Compound & System & Theory & Remark & Energy of the pre-reaction complex relative to the gas-phase molecule and the bare glass [eV] \\
\hline
hydrogenated amorphous silicon carbonitride (SiCN:H) with 39% H (modelled as Si36N22C28H54) & reaction Si-CH3 + CH3OH → Si-OCH3 + CH4 of one molecule with one Si-CH3 bond, at one 1.86 Å bond picked for a low transition state, with the attacked Si bonded to 2 N and 2 C, and the leaving C to 3 H and 1 Si at angles of 110°, 111° and 112° to the bond & PBE0-D3(BJ) on r2SCAN+rVV10 geometries & not checked against measurements; the glass is a bond-switching model & -0.45 \\
Si27C18O45H54 supercell representing low-k OSG (SiCOH) with 2 terminal methyls per 3 Si & reaction Si-O + HBr → Si-Br + H-O of one molecule with one Si-O bond, one representative site, d(Si–O) = 1.61 Å, ∠Si–O–Si = 145°, attacked Si bound to 4 O, leaving O to 2 Si & r2SCAN on r2SCAN+rVV10 geometries & not checked against measurements; the glass is a bond-switching model & -0.20 \\